Calculated properties

| Formula | Space group | System | Method | Thickness for OD 3 at 193 nm [nm] | Index of refraction of the film at 193 nm | Im(ñ) of the film at 193 nm |
|---|---|---|---|---|---|---|
| Ru₂SmSi₂ | #139 | gap: HSE06 | r²SCAN, with independent particles | 65 | 2.26 | 1.60 |
| Cd₄NaAs₃ | #166 | gap: HSE06 | r²SCAN, with independent particles | 55 | 0.95 | 2.04 |
| CuCo₄Ti₃ | #166 | gap: HSE06 | r²SCAN, with independent particles | 51 | 0.94 | 2.23 |
| Co₃MnSi₄ | #146 | gap: HSE06 | r²SCAN, with independent particles | 42 | 2.88 | 2.39 |